- ZrPS (space group C2/m), sulfur-site selenium (Se_S), 1 in every 10 substituted: PET-OMat-S (machine-learned potential) substitution energy 0.5 eV
- CaCu2Sb2O4Se2 (space group P-1), selenium-site arsenic (As_Se), 1 in every 8 substituted: rVV10 (remark: doubtful) substitution energy 0.9 eV